First-principles data

[r2SCAN] Al₃Co₂La₃ (space group #63): degree of current spin polarization (negative when minority-spin dominated) = 79 %, minimum plasma energy ħω_p over all directions = 1.83 eV, largest principal plasma frequency = 2.39 eV, ρλ figure of merit = 33.7 10⁻¹⁶ Ω m², best-axis ρλ product = 26.8 10⁻¹⁶ Ω m², resistivity times electron mean free path along the axis where the product is largest = 43.1 10⁻¹⁶ Ω m²
[r2SCAN] AlLaPr (space group #194): degree of current spin polarization (negative when minority-spin dominated) = 0.00 %, minimum plasma energy ħω_p over all directions = 2.88 eV, largest principal plasma frequency = 4.06 eV, ρλ figure of merit = 16.1 10⁻¹⁶ Ω m², best-axis ρλ product = 10.7 10⁻¹⁶ Ω m², resistivity times electron mean free path along the axis where the product is largest = 21.6 10⁻¹⁶ Ω m²
[r2SCAN] Ni₃Np₂Si (space group #194): degree of current spin polarization (negative when minority-spin dominated) = 0.00 %, minimum plasma energy ħω_p over all directions = 1.80 eV, largest principal plasma frequency = 2.47 eV, ρλ figure of merit = 19.8 10⁻¹⁶ Ω m², best-axis ρλ product = 14.7 10⁻¹⁶ Ω m², resistivity times electron mean free path along the axis where the product is largest = 24.0 10⁻¹⁶ Ω m²
[r2SCAN] AlErY (space group #62): degree of current spin polarization (negative when minority-spin dominated) = 0.00 %, minimum plasma energy ħω_p over all directions = 2.23 eV, largest principal plasma frequency = 2.73 eV, ρλ figure of merit = 23.8 10⁻¹⁶ Ω m², best-axis ρλ product = 20.6 10⁻¹⁶ Ω m², resistivity times electron mean free path along the axis where the product is largest = 30.3 10⁻¹⁶ Ω m²
[r2SCAN] Gd2LuNi9 (space group R-3m): degree of current spin polarization (negative when minority-spin dominated) = -10 %, minimum plasma energy ħω_p over all directions = 2.47 eV, largest principal plasma frequency = 3.09 eV, ρλ figure of merit = 16.5 10⁻¹⁶ Ω m², best-axis ρλ product = 15.2 10⁻¹⁶ Ω m², resistivity times electron mean free path along the axis where the product is largest = 19.7 10⁻¹⁶ Ω m²
[r2SCAN] CaAl5 (space group Cmcm): degree of current spin polarization (negative when minority-spin dominated) = 0.00 %, minimum plasma energy ħω_p over all directions = 2.65 eV, largest principal plasma frequency = 5.78 eV, ρλ figure of merit = 16.1 10⁻¹⁶ Ω m², best-axis ρλ product = 12.3 10⁻¹⁶ Ω m², resistivity times electron mean free path along the axis where the product is largest = 40.6 10⁻¹⁶ Ω m²
[r2SCAN] TiPt3Cu2 (space group Cmmm): degree of current spin polarization (negative when minority-spin dominated) = 0.00 %, minimum plasma energy ħω_p over all directions = 4.02 eV, largest principal plasma frequency = 4.76 eV, ρλ figure of merit = 13.9 10⁻¹⁶ Ω m², best-axis ρλ product = 12.6 10⁻¹⁶ Ω m², resistivity times electron mean free path along the axis where the product is largest = 17.0 10⁻¹⁶ Ω m²
[r2SCAN] Co2Al3 (space group P-3m1): degree of current spin polarization (negative when minority-spin dominated) = 31 %, minimum plasma energy ħω_p over all directions = 4.36 eV, largest principal plasma frequency = 4.95 eV, ρλ figure of merit = 10.2 10⁻¹⁶ Ω m², best-axis ρλ product = 9.4 10⁻¹⁶ Ω m², resistivity times electron mean free path along the axis where the product is largest = 12.1 10⁻¹⁶ Ω m²